low quartz (silicon dioxide), Ge–Al defect pair (GeSi–AlSi), charge 0, spin 1/2, about C1 symmetry, nucleus: Si with 4 O at 1.59 to 1.62 Å, 3.5 Å from the atom with the most spin by PBEsol on HSE06 geometries (remark: HSE06, which gave the structure, may spread the hole too far; the isotropic part lacks core polarization) => isotropic hyperfine constant a(²⁹Si) 4.36 MHz, axial spin-dipolar term b of the ²⁹Si A-tensor (A∥ = a_iso + 2b) -0.29 MHz